Computed values

Within r2SCAN+D3(BJ), Bi6S11I (C2/m) (two dopants in close proximity) is found to have a minimum I–I separation of 3.586 Å.